DFT results

Formula	Space group	System	Method	Remark	Result
cubic InP	F-43m, #216	Li_i at the P-terminated core of the Lomer dislocation, Burgers vector 1/2⟨110⟩, line along ⟨110⟩, glide plane (001), core structure: 5/7 ring, one defect per 16.7 Å of line	r2SCAN	this method missed its lab check in Si; may be much too strong, as the cell's other dislocations add to the shear; only the best place tried, as it's hardly bound or is repelled; includes the potential of a charged line, which depends on the cell; the crystal between the cell's cores is strongly sheared	defect–dislocation binding energy for q = +1, positive for attraction -0.02 eV
cubic Si	Fd-3m, #227	interstitial S at the perfect 60° dislocation, Burgers vector 1/2⟨110⟩, line along ⟨110⟩, glide plane (111), core structure: glide set, with a 5/7 ring and its core atoms paired along the line, one defect per 15.4 Å of line	dielectric-dependent r2SCAN hybrid on r2SCAN geometries	the same calculation in r2SCAN missed its lab check	defect–dislocation binding energy for q = 0, positive for attraction 2.78 eV